Task: estimate the r2SCAN result for Am3TaO7 in Cmcm.
Answer: magnetisation 1.35 T

Q: What does r2SCAN+U give for K2Np3O8(SeO3)2 in P-1?
A: The magnetisation is 0.033 T.